First-principles data

the gas-phase dissociative electron attachment e⁻ + Co(EtCp)H → CoH⁻ + EtCp was studied in CCSD(T)//ωB97X-D3(BJ) (remark: not checked against measurements; a ground state's spin is unsure), where its thermochemical threshold at 0 K equals 3.01 eV.
Within B2GP-PLYP-D3(BJ)//ωB97X-D3(BJ), the gas-phase dissociative electron attachment e⁻ + ScCp2H → ScCpH⁻ + Cp (remark: not checked against measurements; a ground state's spin is unsure) is found to have a thermochemical threshold at 0 K of 4.33 eV.
Within CCSD(T)//ωB97X-D3(BJ), the gas-phase dissociative ionization e⁻ + BMe2(NHtBu) → BMe(NHtBu) + CH3⁺ + 2 e⁻ (remark: not checked against measurements) is found to have a thermochemical threshold at 0 K of 14.10 eV.
Within r²SCAN-D4//ωB97X-D3(BJ), the gas-phase dissociative electron attachment e⁻ + Ru(CO)2(tBu-dad) → Ru(CO)2 + tBu-dad⁻ (tBu-dad: 1,4-di-tert-butyl-1,4-diazabutadiene) (remark: not checked against measurements; a ground state's spin is unsure) is found to have a thermochemical threshold at 0 K of 2.61 eV.
Within CCSD(T)//ωB97X-D3(BJ), the gas-phase ion-pair formation e⁻ + Ni(CO)(PH3) → Ni(PH3)⁻ (as loosely held pieces) + CO⁺ + e⁻ (remark: not checked against measurements; some of this molecule's thresholds have a large triples correction) is found to have a thermochemical threshold at 0 K of 16.16 eV.
Within B2GP-PLYP-D3(BJ)//ωB97X-D3(BJ), the gas-phase dissociative electron attachment e⁻ + P(SiMe3)Cl2 → PCl2⁻ + SiMe3 (remark: not checked against measurements) is found to have a thermochemical threshold at 0 K of 1.37 eV.
the gas-phase dissociative ionization e⁻ + Pt(CO)3(PMe3) → Pt(CO)3⁺ + PMe3 + 2 e⁻ was studied in ωB97M-V//ωB97X-D3(BJ) (remark: not checked against measurements; far from the other functionals), where its thermochemical threshold at 0 K equals 9.60 eV.
Within B2GP-PLYP-D3(BJ)//ωB97X-D3(BJ), the gas-phase dissociative ionization e⁻ + ZrCl3(NiPr2) → ZrCl2(NiPr2)⁺ (rearranged) + Cl + 2 e⁻ (remark: not checked against measurements) is found to have a thermochemical threshold at 0 K of 11.38 eV.